Calculated properties

crystal & space group & case & theory & result \\
\hline
MgHfSi2O7 & C2 & B substituting for Si, 1 in 6 & GGA-PBE & M$_{tot}$ per cell 1 Bohr magnetons; largest single-site spin moment (m$_{max}$) 0.377 Bohr magnetons \\
monoclinic YSc$_3$AlN$_5$ (yttrium scandium aluminum nitride) & Cm & - & PBE0 & calculated largest energy gap near the Fermi level 1.947 eV; calculated energy separation between the highest filled and lowest empty states 1.947 eV \\
tetragonal ordered AlP$_{0.5}$As$_{0.5}$ & P-4m2 & - & PBE+D4 & orientationally averaged effective hole mass (harmonic average) 0.289 m_0 \\
cubic TiNbCo$_4$ intermetallic & F-43m & W at the Nb position, on 1 of 4 sublattice sites & PET-OMat-S (machine-learned potential) & substitution energy E$_{sub}$ 0.65 eV \\
trigonal NbTaCN & P3m1 & neutral C self-interstitial, 36-atom supercell & r²SCAN & max. displacement of host atoms 0.102 Å \\
SnSiGe2 & P-4m2 & - & GGA-PBE & mean atomic volume 25.8 Å3/atom \\
monoclinic MnFe$_3$ intermetallic & C2/m & - & MEAM (force field) & lowest q = 0 optical phonon frequency ν$_{opt}$ (minus sign if imaginary) 103.4 cm-1 \\
t-Te & - & As substitutional, on 1 of 27 sublattice sites & PBE+D3(BJ) & lattice parameter a 4.326 Å; unit cell dimension c 5.842 Å; avg. dopant–NN distance (2 neighbors) 2.732 Å; relative change in volume per atom -1.583 % \\